Calculated properties

At the PBEsol level, Si replacing Ga (Si_Ga) in TaPt₉Ga₂ (space group P4/mmm) (1 in 8) shows an energy of substitution of 0.28 eV.
At the PBEsol level, a (100) slab of TaCo₂Ni (about 9 Å thick, with Ir for the outermost Co) shows an average nearest-neighbor distance of 2.496 Å, a vertical distance between the top and bottom atoms of 7.399 Å and a nearest-neighbor distance between a substituted site and the rest of the film of 2.524 Å.